When the W(110) surface carrying 28.3 adsorbed fluorine atoms per nm², with no termination before adsorption (0.85 nm^2 surface supercell) is calculated with rev-vdW-DF2//r2SCAN+rVV10 (remark: a rebuilt layer, which a real surface needn't reach; r2SCAN+rVV10 missed its lab check on level shifts), the vacuum level relative to the Fermi level is 5.64 eV and the work function change relative to the unmodified surface is 0.65 eV.
We ran DFT-r2SCAN on a freestanding 0.69 nm thick membrane with (11-20) surface orientation, made of hexagonal osmium [P6_3/mmc] (5-layer slab) (remark: this method missed its lab check on elements' work functions) and found that its workfunction ϕ is 4.83 eV.
We ran r2SCAN+rVV10 on pseudomorphic V on Pt(110) (3 monolayers) (remark: the slab's magnetism may be an artefact) and found that its vacuum level relative to the Fermi level is 4.06 eV, its shortest distance between the first layer and substrate Pt atoms is 2.59 Å, its Bader partial charge per atom in the first layer is 0.80 e, its unsigned Hirshfeld spin moment per atom in the outermost layer is 2.01 Bohr magnetons and its top-layer εd relative to EF is 0.82 eV.
When an adlayer of SiF on Si-terminated TiSi2(111) in the C54 phase (cell cross-section 1.36 nm^2) is calculated with rev-vdW-DF2 (remark: the surface itself rearranges), the work function at a coverage of 11.7 per nm² is 6.58 eV and the mean atoms-in-molecules (Bader) net charge per adsorbate at 11.7 per square nanometre is -0.09 e.
We ran DFT-r2SCAN on a freestanding 0.62 nm thick membrane with (111) surface orientation, made of cubic copper [Fm-3m] (3-layer slab) (remark: this method missed its lab check on elements' work functions) and found that its workfunction ϕ is 4.78 eV.
When initially bare Ag(100), after adsorbing 18.1 Cl per nm² (1.33 nm² cell) is calculated with r2SCAN+rVV10 (remark: a rebuilt layer, which a real surface needn't reach; this method missed its lab check on level shifts), the vacuum level relative to the Fermi level is 6.52 eV and the work function change relative to the unmodified surface is 2.25 eV.
We ran rev-vdW-DF2 on the (110) facet of RhAl, Al/Rh-terminated, with adsorbed OH (cell cross-section 1.01 nm^2) (remark: the surface itself rearranges; may be far too high, as forms that rebuild the surface were set aside) and found that its work function at a coverage of 15.8 per nm² is 4.26 eV and its mean atoms-in-molecules (Bader) net charge per adsorbate at 15.8 per square nanometre is -0.83 e.
When Si-terminated Mo5Si3(110) with an adlayer of C6H6 (cell cross-section 1.68 nm^2) is calculated with rev-vdW-DF2, the work function at a coverage of 4.2 per nm² is 4.27 eV and the mean atoms-in-molecules (Bader) net charge per adsorbate at 4.2 per square nanometre is -0.21 e.
When pseudomorphic Ir on bare MgO(100) (3 monolayers) is calculated with r2SCAN+rVV10, the vacuum level relative to the Fermi level is 5.56 eV, the shortest distance between the first layer and substrate O atoms is 2.20 Å, the Bader partial charge per atom in the first layer is -0.26 e, the unsigned Hirshfeld spin moment per atom in the outermost layer is 0.00 Bohr magnetons and the top-layer εd relative to EF is -1.82 eV.
We ran RPBE on rescaled r2SCAN geometries on a free-standing 3 nm thick (111) film of Mo [Im-3m] (33 atomic layers) (remark: this method missed its lab check on elements' work functions) and found that its workfunction ϕ is 3.85 eV.
When one Sc atom on freestanding graphene containing a 55-77 Stone-Wales defect (initial adsorption site, periodic layer of 72 atoms per supercell) is calculated with r2SCAN+rVV10, the work function of the face carrying the atom is 3.43 eV.
When the (111) facet of NiSi, Ni/Si-terminated, with adsorbed CN (cell cross-section 1.16 nm^2) is calculated with rev-vdW-DF2 (remark: the surface itself rearranges), the work function at a coverage of 8.6 per nm² is 7.95 eV, the mean atoms-in-molecules (Bader) net charge per adsorbate at 8.6 per square nanometre is -1.07 e, the work function at a coverage of 10.4 per nm² is 8.36 eV and the mean atoms-in-molecules (Bader) net charge per adsorbate at 10.4 per square nanometre is -1.05 e.
We ran r2SCAN on rescaled PBEsol geometries on a freestanding 0.69 nm thick membrane with (100) surface orientation, made of cubic cobalt metal [Fm-3m] (4-layer slab) (remark: this method missed its lab check on elements' work functions) and found that its workfunction ϕ is 4.32 eV.
When HCOO on Rh(211) (cell cross-section 1.07 nm^2) is calculated with rev-vdW-DF2, the work function at a coverage of 7.5 per nm² is 4.98 eV, the mean atoms-in-molecules (Bader) net charge per adsorbate at 7.5 per square nanometre is -0.50 e, the work function at a coverage of 8.4 per nm² is 5.11 eV, the mean atoms-in-molecules (Bader) net charge per adsorbate at 8.4 per square nanometre is -0.48 e, the work function at a coverage of 9.4 per nm² is 5.58 eV and the mean atoms-in-molecules (Bader) net charge per adsorbate at 9.4 per square nanometre is -0.47 e.
When an adlayer of SiH3 on Ru(10-15) (1.35 nm² cell) is calculated with rev-vdW-DF2 (remark: at best metastable in rev-vdW-DF2), the work function at a coverage of 0.7 per nm² is 4.86 eV, the mean atoms-in-molecules (Bader) net charge per adsorbate at 0.7 per square nanometre is 0.13 e, the work function at a coverage of 5.2 per nm² is 4.81 eV, the mean atoms-in-molecules (Bader) net charge per adsorbate at 5.2 per square nanometre is 0.12 e, the work function at a coverage of 5.9 per nm² is 4.78 eV and the mean atoms-in-molecules (Bader) net charge per adsorbate at 5.9 per square nanometre is 0.15 e.
We ran rev-vdW-DF2 on SiH3 adlayer on Si-terminated MnP-type RhSi(011) (b < a < c) (cell cross-section 1.58 nm^2) (remark: at best metastable in rev-vdW-DF2) and found that its work function at a coverage of 0.6 per nm² is 4.77 eV, its mean atoms-in-molecules (Bader) net charge per adsorbate at 0.6 per square nanometre is 0.23 e, its work function at a coverage of 8.2 per nm² is 4.88 eV, its mean atoms-in-molecules (Bader) net charge per adsorbate at 8.2 per square nanometre is 0.11 e, its work function at a coverage of 8.8 per nm² is 4.96 eV and its mean atoms-in-molecules (Bader) net charge per adsorbate at 8.8 per square nanometre is 0.14 e.
When the NH2* adlayer on hexagonal MoSi2(10-11) (Si termination) (cell cross-section 1.07 nm^2) is calculated with rev-vdW-DF2 (remark: the surface itself rearranges; may be far too high, as forms that rebuild the surface were set aside), the work function at a coverage of 16.9 per nm² is 2.60 eV and the mean atoms-in-molecules (Bader) net charge per adsorbate at 16.9 per square nanometre is -0.76 e.
We ran r2SCAN+rVV10 on pseudomorphic Ir on Au(100) (1 monolayer) and found that its vacuum level relative to the Fermi level is 5.85 eV, its shortest distance between the first layer and substrate Au atoms is 2.78 Å, its Bader partial charge per atom in the first layer is 0.01 e, its unsigned Hirshfeld spin moment per atom in the outermost layer is 1.27 Bohr magnetons and its top-layer εd relative to EF is -1.55 eV.
We ran r2SCAN+rVV10 on single Au atom on freestanding pristine graphene (initial adsorption site, periodic layer of 72 atoms per supercell) and found that its work function of the face carrying the atom is 4.62 eV.
We ran rev-vdW-DF2 on an adlayer of SiH on Ir(211) (1.09 nm² cell) and found that its work function at a coverage of 0.9 per nm² is 5.45 eV, its mean atoms-in-molecules (Bader) net charge per adsorbate at 0.9 per square nanometre is 0.89 e, its work function at a coverage of 3.7 per nm² is 5.18 eV, its mean atoms-in-molecules (Bader) net charge per adsorbate at 3.7 per square nanometre is 0.90 e, its work function at a coverage of 5.5 per nm² is 4.84 eV and its mean atoms-in-molecules (Bader) net charge per adsorbate at 5.5 per square nanometre is 0.95 e.
We ran rev-vdW-DF2 on the (110) facet of CoAl, Al/Co-terminated, with adsorbed NH3 (cell cross-section 0.91 nm^2) and found that its work function at a coverage of 4.4 per nm² is 2.70 eV, its mean atoms-in-molecules (Bader) net charge per adsorbate at 4.4 per square nanometre is 0.00 e, its work function at a coverage of 5.5 per nm² is 2.58 eV, its mean atoms-in-molecules (Bader) net charge per adsorbate at 5.5 per square nanometre is -0.04 e, its work function at a coverage of 6.6 per nm² is 2.57 eV and its mean atoms-in-molecules (Bader) net charge per adsorbate at 6.6 per square nanometre is -0.07 e.
We ran r2SCAN+rVV10 on one Ru atom on freestanding graphene containing a 55-77 Stone-Wales defect (initial adsorption site, periodic layer of 72 atoms per supercell) and found that its work function of the face carrying the atom is 4.28 eV.
We ran r2SCAN+rVV10 on one Ru atom on free-standing monolayer 1T-TiS2 with one S vacancy in the upper face (where it lands from above, in a periodic sheet of 47 atoms) and found that its work function of the face carrying the atom is 5.58 eV.
We ran r2SCAN+rVV10 on pseudomorphic Pt on the bare Ti-face of TiN(111) (film thickness 1 ML) (remark: the slab's magnetism may be an artefact) and found that its vacuum level relative to the Fermi level is 4.41 eV, its shortest distance between the first layer and substrate Ti atoms is 2.63 Å, its Bader partial charge per atom in the first layer is -0.71 e, its unsigned Hirshfeld spin moment per atom in the outermost layer is 0.00 Bohr magnetons and its top-layer εd relative to EF is -2.79 eV.
We ran rev-vdW-DF2 on an adlayer of Me-amd on Al/Sc-terminated Al3Sc(111) (1.16 nm² cell, Me-amd: N,N'-dimethylacetamidinate) (remark: the surface itself rearranges; a forced packing, past saturation) and found that its work function at a coverage of 4.3 per nm² is 2.32 eV and its mean atoms-in-molecules (Bader) net charge per adsorbate at 4.3 per square nanometre is -0.95 e.
When the Al(110) surface carrying 4.4 adsorbed bromine atoms per nm², with no termination before adsorption (0.90 nm^2 surface supercell) is calculated with rev-vdW-DF2//r2SCAN+rVV10 (remark: r2SCAN+rVV10 missed its lab check on level shifts), the vacuum level relative to the Fermi level is 5.07 eV and the work function change relative to the unmodified surface is 0.81 eV.
We ran PBEsol on rescaled r2SCAN geometries on a free-standing 1.71 nm thick (001) film of TaP [I41md] (12 atomic layers, unlike faces with the top one Ta-terminated) (remark: this method missed its lab check on elements' work functions) and found that its electron work function W, mean of the top and bottom sides is 4.93 eV.
We ran rev-vdW-DF2 on CH adlayer on the Si-terminated WSi2(112) surface (tetragonal phase) (cell cross-section 1.24 nm^2) (remark: the surface itself rearranges) and found that its work function at a coverage of 8.8 per nm² is 3.99 eV, its mean atoms-in-molecules (Bader) net charge per adsorbate at 8.8 per square nanometre is -1.78 e, its work function at a coverage of 11.3 per nm² is 3.96 eV and its mean atoms-in-molecules (Bader) net charge per adsorbate at 11.3 per square nanometre is -1.72 e.
We ran RPBE//r2SCAN+rVV10 on TiN(111), with a full layer of O in the places of the next N, after adsorbing 12.9 Cl per nm² (0.93 nm^2 surface supercell) (remark: a rebuilt layer, which a real surface needn't reach) and found that its vacuum level relative to the Fermi level is 6.70 eV and its work function change relative to the unmodified surface is 1.33 eV.
We ran rev-vdW-DF2 on atomic Ti adlayer on Si/Ti-terminated Ti5Si3(0001) (cell cross-section 1.44 nm^2) (remark: lies above a mixture of thinner and denser layers in rev-vdW-DF2) and found that its work function at a coverage of 6.9 per nm² is 3.69 eV, its work function at a coverage of 8.3 per nm² is 3.70 eV, its work function at a coverage of 9.7 per nm² is 3.91 eV and its work function at a coverage of 11.1 per nm² is 3.85 eV.
When initially bare cubic TaN(100), after adsorbing 15.6 Cl per nm² (0.77 nm² cell) is calculated with RPBE//r2SCAN+rVV10 (remark: a rebuilt layer, which a real surface needn't reach; r2SCAN+rVV10's magnetism here may be an artefact; the slab may be too thin; the starting surface has a lower form), the vacuum level relative to the Fermi level is 5.68 eV and the work function change relative to the unmodified surface is 2.74 eV.
When a freestanding 1.12 nm thick membrane with (101) surface orientation, made of tetragonal copper dialuminide [I4/mcm] (18 atomic planes, both surfaces ending in Al 0.34 Å above the adjacent Cu plane as cut) is calculated with PBEsol on rescaled r2SCAN geometries (remark: this method missed its lab check on elements' work functions; partly reconstructed from the ideal cut), the workfunction ϕ is 4.50 eV.